Computed values

Crystal & System & Method & Remark & Activation barrier for the back reaction starting from separately adsorbed products [eV] & TS energy vs. gas-phase reactant [eV] & Coverage-induced shift of the transition-state energy from its clean-surface value, both relative to the gas phase [eV] \\
\hline
bond-breaking step NH$_{3}$* → NH$_{2}$* + hydrogen adatom on ruthenium (0001) with a preadsorbed NH density of 9.8 nm⁻² & supercell area of 1.02 nm² & RPBE//rev-vdW-DF2 & the layer rearranges into a higher form than its reference, and a lower one may exist & 0.79 & 1.62 & 0.90 \\